DFT results

* orthorhombic Y<sub>3</sub>Ni<sub>6</sub>Pb<sub>5</sub> in Immm: r2SCAN meta-GGA rigidity modulus 41 GPa, modulus of elasticity in tension 106 GPa
* orthorhombic GaIrO<sub>4</sub> in Cmmm: r2SCAN meta-GGA rigidity modulus 109 GPa, modulus of elasticity in tension 283 GPa
* monoclinic LaSc<sub>3</sub>Se<sub>6</sub> in P2<sub>1</sub>/m: r2SCAN+rVV10 rigidity modulus 35 GPa, modulus of elasticity in tension 90 GPa
* Sr3Al3Ge2SbO14 in P321: r2SCAN meta-GGA rigidity modulus 52 GPa, modulus of elasticity in tension 134 GPa
* cubic Fe<sub>17</sub>Ni<sub>12</sub> in I-43m: r2SCAN meta-GGA rigidity modulus 62 GPa, modulus of elasticity in tension 168 GPa
* orthorhombic FeVO<sub>4</sub> (iron vanadate) in Cmcm: r2SCAN+U rigidity modulus 57 GPa, modulus of elasticity in tension 143 GPa
* orthorhombic CuRuO<sub>4</sub> in Pnc2: r2SCAN+rVV10 rigidity modulus 87 GPa, modulus of elasticity in tension 228 GPa
* monoclinic K<sub>3</sub>MoCl<sub>6</sub> (potassium hexachloromolybdate(III)) in P2<sub>1</sub>/c: r2SCAN+U+rVV10 rigidity modulus 11 GPa, modulus of elasticity in tension 27 GPa
* monoclinic Ta<sub>2</sub>Te<sub>2</sub>Se in C2/m: r2SCAN+rVV10 rigidity modulus 27 GPa, modulus of elasticity in tension 68 GPa
* orthorhombic Mn<sub>5</sub>Ge in Cmmm: r2SCAN meta-GGA rigidity modulus 50 GPa, modulus of elasticity in tension 123 GPa
* Sr22Nb10O47 in P1: r2SCAN meta-GGA rigidity modulus 39 GPa, modulus of elasticity in tension 99 GPa
* tetragonal YPd<sub>5</sub>Au<sub>2</sub> in I4/mmm: r2SCAN meta-GGA rigidity modulus 46 GPa, modulus of elasticity in tension 126 GPa
* La3As2Se in Immm: r2SCAN meta-GGA rigidity modulus 42 GPa, modulus of elasticity in tension 106 GPa
* RuOs in P-6m2: r2SCAN meta-GGA rigidity modulus 242 GPa, modulus of elasticity in tension 602 GPa
* Zr5Sb3As in P63/mcm: r2SCAN meta-GGA rigidity modulus 57 GPa, modulus of elasticity in tension 148 GPa
* cuprite (cuprous oxide): r2SCAN meta-GGA rigidity modulus 8 GPa, modulus of elasticity in tension 22 GPa; vs observed: shear modulus = 10.35 GPa (Cu2O type, Hill average from single-crystal elastic constants, ultrasonic pulse), Young's modulus = 30.12 GPa (cuprite, 293 K)